Simulation summary

Ruddlesden-Popper Ba3Hf2O7, (001) film at -2% biaxial strain, space group Ccce, the ideal Ruddlesden-Popper cell's axes a ≤ b by PBEsol on r²SCAN+rVV10 geometries (remark: not checked against measurements; its symmetry isn't settled) -> average BEC of Ba along a 2.67 e, mean Ba BEC along b 2.67 e, mean barium Born dynamical charge along c 2.87 e, average BEC of Hf along a 5.89 e, mean Hf BEC along b 5.89 e, mean hafnium Born dynamical charge along c 5.20 e